DFT results

## 4H-silicon carbide, W dopant on a C site, 4H structure, W relaxed to an interstitial-like position next to the vacant hexagonal carbon site, defect charge +2
PBEsol results
remark: from a small supercell, whose images affect the defect strongly
on-site spring constant k_min of tungsten in the most compliant direction: 22.2 eV/Å²
middle eigenvalue of the on-site force-constant matrix of W: 37.8 eV/Å²
on-site force constant of W along the stiffest direction: 39.5 eV/Å²

## zinc-blende gallium antimonide, W dopant on a Ga site, charge state +1, 2 unpaired electrons
r²SCAN results
on-site IFC of W (isotropic): 13.9 eV/Å²